Simulation summary

r2SCAN, quasi-harmonic to first order run on X1-La₂SiO₅ finished: thermal expansion coefficient along the c axis at 300 K calculated with r2SCAN = 9.5 ppm/°C